* tetragonal SnAl₃MgN₅ in I4̄, No. 82: r²SCAN G-modulus 98 GPa, Young's modulus 248 GPa